Formula	Symmetry	Method	Result
trigonal YbFeTeO6	P-31c	r2SCAN+U	average atomic basin volume of ytterbium from Bader analysis 12.7 Å3; average atomic basin volume of iron from Bader analysis 7.5 Å3; average atomic basin volume of tellurium from Bader analysis 8.3 Å3; average atomic basin volume of oxygen from Bader analysis 13.5 Å3
rhombohedral Cs2LiScBr6	R-3m	r2SCAN+rVV10	average atomic basin volume of cesium from Bader analysis 37.6 Å3; average atomic basin volume of lithium from Bader analysis 3.8 Å3; average atomic basin volume of scandium from Bader analysis 10.2 Å3; average atomic basin volume of bromine from Bader analysis 37.5 Å3
triclinic GaC5NH5I3	P-1	r2SCAN+rVV10	average atomic basin volume of nitrogen from Bader analysis 13.5 Å3; average atomic basin volume of hydrogen from Bader analysis 6.5 Å3; average atomic basin volume of gallium from Bader analysis 13.9 Å3; average atomic basin volume of carbon from Bader analysis 11.0 Å3; average atomic basin volume of iodine from Bader analysis 52.5 Å3
hexagonal Ba2CuZnSn2	P-6m2	r²SCAN	average atomic basin volume of barium from Bader analysis 30.0 Å3; average atomic basin volume of copper from Bader analysis 23.7 Å3; average atomic basin volume of zinc from Bader analysis 24.3 Å3; average atomic basin volume of tin from Bader analysis 39.2 Å3
Ag2GeF7	C2/c	r²SCAN	average atomic basin volume of silver from Bader analysis 18.6 Å3; average atomic basin volume of germanium from Bader analysis 5.4 Å3; average atomic basin volume of fluorine from Bader analysis 14.5 Å3
orthorhombic Ca3PdP2	Pnma	r²SCAN	average atomic basin volume of calcium from Bader analysis 14.6 Å3; average atomic basin volume of palladium from Bader analysis 23.9 Å3; average atomic basin volume of phosphorus from Bader analysis 34.1 Å3
monoclinic LiVO2(IO3)2	P21/c	r²SCAN	average atomic basin volume of lithium from Bader analysis 3.0 Å3; average atomic basin volume of vanadium from Bader analysis 6.6 Å3; average atomic basin volume of iodine from Bader analysis 15.6 Å3; average atomic basin volume of oxygen from Bader analysis 14.4 Å3
hexagonal InNbS2	P63/mmc	r²SCAN	average atomic basin volume of indium from Bader analysis 24.7 Å3; average atomic basin volume of niobium from Bader analysis 13.2 Å3; average atomic basin volume of sulfur from Bader analysis 21.7 Å3
hexagonal CsHoS2	P63/mmc	r2SCAN+rVV10	average atomic basin volume of cesium from Bader analysis 34.4 Å3; average atomic basin volume of holmium from Bader analysis 15.4 Å3; average atomic basin volume of sulfur from Bader analysis 31.4 Å3
tetragonal Zr2Au3	P4/nmm	r²SCAN	average atomic basin volume of zirconium from Bader analysis 15.0 Å3; average atomic basin volume of gold from Bader analysis 21.8 Å3
monoclinic BaMo2TeO9	P21	r²SCAN	average atomic basin volume of barium from Bader analysis 23.8 Å3; average atomic basin volume of molybdenum from Bader analysis 9.0 Å3; average atomic basin volume of tellurium from Bader analysis 17.2 Å3; average atomic basin volume of oxygen from Bader analysis 14.0 Å3
cubic K4UTa3O12	Im-3m	r2SCAN+U	average atomic basin volume of potassium from Bader analysis 16.2 Å3; average atomic basin volume of uranium from Bader analysis 14.6 Å3; average atomic basin volume of tantalum from Bader analysis 9.2 Å3; average atomic basin volume of oxygen from Bader analysis 13.6 Å3
monoclinic TlPuBr4	C2/m	r2SCAN+rVV10	average atomic basin volume of thallium from Bader analysis 33.1 Å3; average atomic basin volume of plutonium from Bader analysis 21.6 Å3; average atomic basin volume of bromine from Bader analysis 38.4 Å3
hexagonal La3N2Cl	P63/mmc	r²SCAN	average atomic basin volume of lanthanum from Bader analysis 22.2 Å3; average atomic basin volume of nitrogen from Bader analysis 16.1 Å3; average atomic basin volume of chlorine from Bader analysis 27.5 Å3
rhombohedral La4Ag2InAl	R-3m	r²SCAN	average atomic basin volume of lanthanum from Bader analysis 25.8 Å3; average atomic basin volume of silver from Bader analysis 29.8 Å3; average atomic basin volume of indium from Bader analysis 36.2 Å3; average atomic basin volume of aluminum from Bader analysis 33.2 Å3
rhombohedral CePa3Se8	R-3m	r2SCAN+rVV10	average atomic basin volume of cerium from Bader analysis 20.7 Å3; average atomic basin volume of protactinium from Bader analysis 20.5 Å3; average atomic basin volume of selenium from Bader analysis 30.1 Å3